DFT results

Task: estimate the r²SCAN result for an extra Mg atom in amorphous NbN (relaxed from the largest voids, mean over sites) (remark: a learned potential made the glass).
Answer: Bader partial charge of magnesium at rest, not at the saddle point 1.68 e, atoms-in-molecules (AIM) volume of Mg at its stable site 4.7 Å3, atomic magnetic moment of Mg at a local energy minimum 0 μB and minimum interatomic distance to Mg at its resting site 2.06 Å

Q: What does r²SCAN give for an additional magnesium atom in an amorphous SiOCN matrix containing 11% hydrogen (charge 0, mean over cells) (remark: the glass is a bond-switching model)?
A: The Bader charge of Mg in the initial-state minimum before the hop is 1.71 e, the net magnetic moment (spin) before the hop is 0.0 μB, the NN distance of Mg (initial state, IS, of the migration path) is 1.83 Å and the strain energy of the glass in the initial state of migration is 5.17 eV.

Task: estimate the r²SCAN result for Mg incorporated on the Au sublattice in AuAl2 [#225].
Answer: Mg Bader charge 1.37 e, magnetic moment on the Mg atom 0 μB, relaxation volume 8.8 Å3 and minimum Mg-Al distance 2.72 Å

Q: What does r²SCAN give for Mg_i migration in Nb4N3 [#139]?
A: The magnesium Bader net charge in the minimum-energy state is 1.49 e, the Mg magnetic moment in the lowest-energy configuration is 0 μB, the relaxation volume in the lowest-energy state is 14.9 Å3, the nearest magnesium-nitrogen separation in the lowest-energy state is 2.25 Å and the nearest magnesium-niobium separation in the lowest-energy state is 2.32 Å.